According to r²SCAN, an O atom (bonded to 1 In, 2 Ga and 1 Zn; 3.44 Å from the defect) at an O vacancy (charge 0; the missing O was bonded to 2 In and 1 Zn; nearest metals In at 1.6 Å, In at 1.7 Å, Zn at 2.2 Å, Ga at 3.2 Å and Zn at 3.3 Å) in a-InGaZnO4 (low density, 5.24 g/cc) (remark: such values missed their lab check; a learned potential made the glass) has a ¹⁷O quadrupolar coupling constant C_Q of 4.00 MHz and an EFG tensor asymmetry of 0.47.